Computed values

We ran r2SCAN+rVV10 on As2 Na2 Ti1 (No. 72) and found that its magnetic moment is 0.0 μB per atom. When Ag1 Ba1 Se3 Y1 (No. 63) is calculated with r2SCAN, the magnetic moment is 0.0 μB per atom. When Na3AuRu4O12 (R3) is calculated with r2SCAN, the magnetic moment is 0.0 μB per atom. We ran HSE06 on Sc2ZrO5 (Cmcm) and found that its magnetic moment is 0.0 μB per atom. We ran r2SCAN+rVV10 on Br1 P1 Sn2 (No. 166) and found that its magnetic moment is 0.0 μB per atom. We ran r2SCAN on C1 N2 O2 Pr2 (No. 164) (remark: 4f moments left out) and found that its magnetic moment is 0.0 μB per atom. When Mg4Ni3Ga2O10 (C2/m) is calculated with HSE06, the magnetic moment is 0.0 μB per atom. When Hf2 N3 Ti2 (No. 12) is calculated with r2SCAN, the magnetic moment is 0.0 μB per atom. When Al1 As1 Be1 S4 Zn3 (No. 5) is calculated with r2SCAN, the magnetic moment is 0.0 μB per atom. When Cs2 Mg3 Te4 (No. 72) is calculated with r2SCAN+rVV10, the magnetic moment is 0.0 μB per atom. We ran r2SCAN on Cd1 O8 P2 Sr2 (No. 166) and found that its magnetic moment is 0.0 μB per atom. We ran r2SCAN+rVV10 on Ba2 Cu1 O3 (No. 71) and found that its magnetic moment is 0.0 μB per atom. When InGa5Sb29 (P3m1) is calculated with r2SCAN+rVV10, the magnetic moment is 0.0 μB per atom. We ran r2SCAN on Ni1 O7 Y4 (No. 12) and found that its magnetic moment is 0.0 μB per atom. When B3 Hf1 Ta1 (No. 63) is calculated with r2SCAN, the magnetic moment is 0.0 μB per atom. We ran r2SCAN on Mo1 Zn12 (No. 204) and found that its magnetic moment is 0.0 μB per atom. We ran r2SCAN on ZnUO4 (P2/c) and found that its magnetic moment is 0.0 μB per atom. When Ba1 Nb3 Te3 (No. 11) is calculated with r2SCAN+rVV10 (remark: the magnetic order is undecided), the magnetic moment is 0.0 μB per atom. We ran r2SCAN on B4 V1 W2 (No. 71) and found that its magnetic moment is 0.0 μB per atom. We ran HSE06+D3 on In1 Sn3 (No. 122) and found that its magnetic moment is 0.0 μB per atom. We ran r2SCAN on Hf2 Se1 Si3 (No. 63) and found that its magnetic moment is 0.0 μB per atom. We ran r2SCAN on fluorite-type magnesium dihydride and found that its magnetic moment is 0.0 μB per atom. When K1 Pb6 S24 Tc1 (No. 6) is calculated with r2SCAN+rVV10 (remark: the magnetic order is undecided), the magnetic moment is 0.1 μB per atom. We ran r2SCAN on K1 Mo2 O5 (No. 12) and found that its magnetic moment is 0.0 μB per atom. When TmAlO3 (Pnma) is calculated with r2SCAN (remark: 4f moments left out), the magnetic moment is 0.0 μB per atom. When K1 N1 O2 Zr2 (No. 166) is calculated with r2SCAN, the magnetic moment is 0.0 μB per atom. We ran PBEsol on Bi1 Pd1 Rh1 Zn1 (No. 63) and found that its magnetic moment is 0.0 μB per atom. When B2 Ga5 Gd1 Ge6 H8 K1 Na7 O24 (No. 1) is calculated with r2SCAN (remark: the magnetic order is undecided), the magnetic moment is 0.1 μB per atom. We ran r2SCAN on Hf4 Mo4 Pb3 Ta2 (No. 123) and found that its magnetic moment is 0.0 μB per atom. We ran r2SCAN+rVV10 on Ba1 O3 Zn2 (No. 36) and found that its magnetic moment is 0.0 μB per atom. We ran HSE06+D3 on Li4SrSb2 (R-3m) and found that its magnetic moment is 0.0 μB per atom. When Mg6B14O26(SO4) (F23) is calculated with r2SCAN, the magnetic moment is 0.0 μB per atom.